Computed values

Crystal	Functional	Remark	Thermochemical threshold energy at 0 K [eV]
gas-phase ion-pair formation e⁻ + SiCl3(NMe2) → SiCl2(NMe2)⁺ + Cl⁻ + e⁻	CCSD(T)//ωB97X-D3(BJ)	not checked against measurements	7.81